First-principles data

Na2GeO3 (Cm) by r2SCAN -> a-axis length 6.210 Å, lattice constant b 10.85 Å, unit cell dimension c 4.879 Å
Mo5 Ta1 W2 (I4/mmm) by r2SCAN -> a-axis length 6.343 Å, unit cell dimension c 6.339 Å
Al2 Ga3 N6 Sc1 (P2) by r2SCAN -> a-axis length 4.497 Å, lattice constant b 4.531 Å, unit cell dimension c 7.175 Å, ρ 4.690 g/cc, mean nearest-neighbor separation 1.930 Å, average bond length from Sc to its 4 closest atoms 2.065 Å
Co6 Ir1 Ta1 (P4/mmm) by r2SCAN -> a-axis length 3.613 Å, unit cell dimension c 7.338 Å